## perovskite-structured LaLuO3, (001) epilayer, 0% equibiaxial strain, Pnma
r2SCAN+rVV10 results
remark: not checked against measurements; 4f levels left out
theoretical band gap: 5.12 eV

## Sc-doped m-Hf0.5Zr0.5O2 (P21/c), 12.5 cat% Sc, with 3.12% compensating O vacancies, εxx = εyy = -2% referred to the polar phase's (001) plane, this phase's own lowest-energy orientation, one SQS realization, Hf14Zr14Sc4O62
HSE06 on r2SCAN+rVV10 geometries results
remark: not checked against measurements
theoretical band gap (counting any defect levels): 5.10 eV

## cation-codoped polar orthorhombic Hf0.5Zr0.5O2 containing Ga (12.5% of cation sites) and Ta (12.5% of cation sites), zero pressure, one Hf12Zr12Ga4Ta4O64 SQS
DFT-PBEsol results
remark: not checked against measurements
theoretical band gap (counting any defect levels): 3.53 eV

## Ga-doped layered hexagonal Al0.67Sc0.33N (25% of cation sites, layers held flat), zero pressure, one Al20Sc16Ga12N48 SQS
r2SCAN+rVV10 results
remark: the same calculation in HSE06 missed its lab check
theoretical band gap (counting any defect levels): 2.06 eV

## polar orthorhombic (Pca21) Hf0.5Zr0.5O2 with Gd on 6.25% of the cation sites and compensating vacancies on 1.56% of the O sites, (001) film at -2% biaxial strain, one quasi-random Hf15Zr15Gd2O63 cell
HSE06 on r2SCAN+rVV10 geometries results
remark: not checked against measurements; 4f levels left out
theoretical band gap (counting any defect levels): 4.89 eV

## layered hexagonal (held flat) GaN with B on 16.7% of the cation sites, clamped to the wurtzite phase's (0001) plane at +1% biaxial strain, one quasi-random Ga40B8N48 cell
DFT-PBEsol results
remark: the same calculation in HSE06 missed its lab check
theoretical band gap (counting any defect levels): 1.71 eV

## TiO2 (brookite, 16 f.u.) with Ba-for-Ti substitution (×1) and O vacancy (×1), stress-free P1 structure, lowest-energy arrangement identified
HSE06 on r2SCAN+rVV10 geometries results
remark: not checked against measurements; the brookite cell is partly reconstructed; the brookite cell's phonons weren't tested
theoretical band gap: 4.11 eV

## HfO2:N in the monoclinic P21/c phase, N on 6.25% of the anion sublattice, compensating V_O on 3.12% of sites, relaxed lattice, Hf32O58N4 simulation cell
r2SCAN+rVV10 results
remark: not checked against measurements
theoretical band gap (counting any defect levels): 3.63 eV